Computed values

Cs2KNiF6 [Fm-3m], (110) surface, 12.5 Å film
functional: DFT (r2SCAN)
average nearest-neighbour interatomic distance: 2.184 angstrom
distance between the top and bottom atomic planes of the slab: 11.74 angstrom
shortest interatomic contact: 1.787 angstrom

Nb4SnSe8(0 0 1) [#216], 15.8 Å slab
functional: DFT (r2SCAN)
average nearest-neighbour interatomic distance: 2.541 angstrom
distance between the top and bottom atomic planes of the slab: 13.78 angstrom
shortest interatomic contact: 2.455 angstrom

SrGaBi(1 0 0) [#62], 12.5 Å slab
functional: DFT (r2SCAN)
average nearest-neighbour interatomic distance: 2.958 angstrom
distance between the top and bottom atomic planes of the slab: 11.92 angstrom
shortest interatomic contact: 2.713 angstrom

LaSc5Zn4(1 0 1) [#123], 13.1 Å slab
functional: DFT (r2SCAN)
average nearest-neighbour interatomic distance: 2.887 angstrom
distance between the top and bottom atomic planes of the slab: 12.25 angstrom
shortest interatomic contact: 2.754 angstrom

TiCo3(0001) [#166], 6.1 Å slab
functional: DFT (r2SCAN)
remark: doubtful
average nearest-neighbour interatomic distance: 2.505 angstrom
distance between the top and bottom atomic planes of the slab: 4.150 angstrom
shortest interatomic contact: 2.496 angstrom

Fe2Co3Ga [P-3m1], (10-10) surface, 3.4 Å film
functional: DFT (r2SCAN)
average nearest-neighbour interatomic distance: 2.349 angstrom
distance between the top and bottom atomic planes of the slab: 2.440 angstrom
shortest interatomic contact: 2.224 angstrom

Si4C3Sn(11-20) [#160], 6.6 Å slab
functional: DFT (r2SCAN)
average nearest-neighbour interatomic distance: 1.927 angstrom
distance between the top and bottom atomic planes of the slab: 6.445 angstrom
shortest interatomic contact: 1.792 angstrom

FeIrCo4(1 1 0) [#47], 8.2 Å slab
functional: DFT (PBEsol)
remark: not the ground state
average nearest-neighbour interatomic distance: 2.439 angstrom
distance between the top and bottom atomic planes of the slab: 6.259 angstrom
shortest interatomic contact: 2.403 angstrom

MgSc2Ir(1 1 0) [#123], 8.8 Å slab
functional: DFT (r2SCAN)
average nearest-neighbour interatomic distance: 2.759 angstrom
distance between the top and bottom atomic planes of the slab: 7.055 angstrom
shortest interatomic contact: 2.614 angstrom

V4W5(0 1 0) [#12], 8.6 Å slab
functional: DFT (r2SCAN)
average nearest-neighbour interatomic distance: 2.596 angstrom
distance between the top and bottom atomic planes of the slab: 6.426 angstrom
shortest interatomic contact: 2.578 angstrom

CuIn3(1 1 0) [#11], 10.6 Å slab
functional: DFT (r2SCAN)
average nearest-neighbour interatomic distance: 2.718 angstrom
distance between the top and bottom atomic planes of the slab: 10.03 angstrom
shortest interatomic contact: 2.632 angstrom

RbO4I [I41/a], (001) surface, 12.9 Å film
functional: hybrid DFT (HSE06)
average nearest-neighbour interatomic distance: 1.962 angstrom
distance between the top and bottom atomic planes of the slab: 11.74 angstrom
shortest interatomic contact: 1.757 angstrom

RhNi [I41/amd], (100) surface, 9.0 Å film
functional: DFT (PBEsol)
average nearest-neighbour interatomic distance: 2.509 angstrom
distance between the top and bottom atomic planes of the slab: 7.094 angstrom
shortest interatomic contact: 2.487 angstrom

BaIn3Bi, (100) film, about 7 Å thick, with Al for the outermost In
functional: DFT (PBEsol)
average nearest-neighbour interatomic distance: 2.943 angstrom
thickness between the outermost atoms: 5.405 angstrom
first-neighbor distance from a substitutional site to the film's host atoms: 2.704 angstrom

Ru3Ir3Co(11-20) [#160], 6.7 Å slab
functional: DFT (PBEsol)
average nearest-neighbour interatomic distance: 2.520 angstrom
distance between the top and bottom atomic planes of the slab: 5.120 angstrom
shortest interatomic contact: 2.400 angstrom

Rb2AgNiF6(1 1 0) [#225], 8.9 Å slab
functional: DFT (r2SCAN)
average nearest-neighbour interatomic distance: 2.115 angstrom
distance between the top and bottom atomic planes of the slab: 8.409 angstrom
shortest interatomic contact: 1.794 angstrom

NbSnSe4 [C2/m], sheet, 1 layer
functional: r2SCAN+D3(BJ)
average nearest-neighbour interatomic distance: 2.627 angstrom
thickness between the outermost atoms: 3.108 angstrom
unit-cell parameter a: 3.658 angstrom
b lattice parameter: 6.705 angstrom

MgSc4PtCu2(10-10) [#166], 4.0 Å slab
functional: DFT (r2SCAN)
average nearest-neighbour interatomic distance: 2.635 angstrom
distance between the top and bottom atomic planes of the slab: 3.738 angstrom
shortest interatomic contact: 2.481 angstrom

Ag7Cu2(10-10) [#164], 9.8 Å slab
functional: DFT (r2SCAN)
average nearest-neighbour interatomic distance: 2.705 angstrom
distance between the top and bottom atomic planes of the slab: 9.436 angstrom
shortest interatomic contact: 2.419 angstrom

Sr4Sb2N [I4/mmm], (100) surface, 10.0 Å film
functional: DFT (r2SCAN)
average nearest-neighbour interatomic distance: 2.833 angstrom
distance between the top and bottom atomic planes of the slab: 7.999 angstrom
shortest interatomic contact: 2.535 angstrom

Ti3SnC(1 0 0) [#127], 5.9 Å slab
functional: DFT (r2SCAN)
average nearest-neighbour interatomic distance: 2.172 angstrom
distance between the top and bottom atomic planes of the slab: 5.250 angstrom
shortest interatomic contact: 1.919 angstrom

CoNiCu3(1 1 0) [#107], 7.0 Å slab
functional: DFT (r2SCAN)
average nearest-neighbour interatomic distance: 2.439 angstrom
distance between the top and bottom atomic planes of the slab: 5.289 angstrom
shortest interatomic contact: 2.378 angstrom

BaLaFeO4(1 0 0) [#107], 3.8 Å slab
functional: DFT (r2SCAN)
average nearest-neighbour interatomic distance: 2.107 angstrom
distance between the top and bottom atomic planes of the slab: 2.924 angstrom
shortest interatomic contact: 1.859 angstrom

Mn6CN2(11-20) [#162], 4.7 Å slab
functional: DFT (PBEsol)
average nearest-neighbour interatomic distance: 1.875 angstrom
distance between the top and bottom atomic planes of the slab: 3.960 angstrom
shortest interatomic contact: 1.835 angstrom